Simulation summary

Task: estimate the r²SCAN result for GaRhNiSc in F-43m.
Answer: orbital-resolved DOS at EF for Sc 3d (eV⁻¹ per Sc atom) 0.43, orbital-resolved DOS at EF for Ni 3d (eV⁻¹ per Ni atom) 0.81, orbital-resolved DOS at EF for Rh 4d (eV⁻¹ per Rh atom) 0.59, orbital-resolved DOS at EF for Ga 4s (eV⁻¹ per Ga atom) 0.031 and orbital-resolved DOS at EF for Ga 4p (eV⁻¹ per Ga atom) 0.45

Task: estimate the HSE06 result for NiMg2F6 in P4_2/mnm.
Answer: calculated VBM–CBM gap 6.64 eV

Q: What does r²SCAN give for Sn4CoFe in I422?
A: The shortest Fe–Co bond length is 2.66 Å and the shortest Fe–Sn bond length is 2.79 Å.

Q: What does r²SCAN give for ZnAu2Sc in P4/mmm?
A: The formation energy is -0.59 eV/atom.

Task: estimate the r²SCAN result for Ir2Nb2Sr in I4/mmm.
Answer: calculated VBM–CBM gap 0.00 eV

Task: estimate the r²SCAN result for AgAl in Pmmn.
Answer: plasma energy 6.64 eV, rms Fermi velocity ⟨v_F²⟩^(1/2) 11.4 ×10⁵ m/s, resistivity–mean free path product (ρλ) 13.3 ×10⁻¹⁶ Ω m², minimum plasma frequency 5.99 eV, max. plasma freq. 7.07 eV and product of bulk resistivity and mean free path (ρ0λ) along the optimal axis 12.0 ×10⁻¹⁶ Ω m²

Q: What does r²SCAN give for Hf2FeAl in P4/mmm?
A: The interband part of Im ε(ω) at a photon energy of 3 eV is 24 and the interband part of Im ε(ω) at a photon energy of 5 eV is 10.

Q: What does r²SCAN give for ScFeSi2 in Pbam?
A: The per-atom electron population of the occupied Sc(3d) states is 2.1, the occupied Sc 3d band center relative to the Fermi level is -2.39 eV, the per-atom electron population of the occupied Fe(3d) states is 6.9, the occupied Fe 3d band center relative to the Fermi level is -2.48 eV, the per-atom electron population of the occupied Si(3p) states is 2.9 and the occupied Si 3p band center relative to the Fermi level is -3.80 eV.